Computed values

clean Ru(0001) vs. amorphous HfO2 with 6.7 OH/nm², initial uptake of bis(ethylcyclopentadienyl)ruthenium after the inhibitor (dimethylamino)trimethylsilane (100 Pa; a full layer wherever it stays), at 10 Pa precursor / transition-state theory on rev-vdW-DF2//r2SCAN+rVV10 (no better than guessing on published processes) (remark: this method missed its lab check on sticking probabilities; first steps on ideal surfaces, not a film's selectivity; one patch of a glass that a learned potential made; this approach missed its lab check on selectivity; uptake on HfO2 is rough; uptake on Ru(0001) is rough) / lg of the substrate-to-substrate uptake rate ratio, Ru(0001) divided by HfO2, T = 150 °C 28.8 / lg of the substrate-to-substrate uptake rate ratio, Ru(0001) divided by HfO2, T = 250 °C 23.3